[DFT-HSE06] hexagonal gallium nitride, zinc interstitial (Zn_i), electrically neutral: distance from Zn to Ga (the 2nd to 3rd nearest Ga) = 2.36 Å, stretching force constant between Zn and Ga (the 2nd to 3rd nearest Ga) = 7.9 eV/Å², distance from Zn to Ga (the 4th to 5th nearest Ga) = 2.58 Å, stretching force constant between Zn and Ga (the 4th to 5th nearest Ga) = 3.8 eV/Å²